B2 ScPt (Pm-3m)
functional: DFT-PBE
density of states within about 0.2 eV of the Fermi energy: 0.594 states/eV per atom
avg. Fermi velocity vF: 7.515 10⁵ m/s

NbWCo6 (P-6m2), spins alternating (0001) planes
functional: DFT-PBE
remark: doubtful
density of states within about 0.2 eV of the Fermi energy: 1.014 states/eV per atom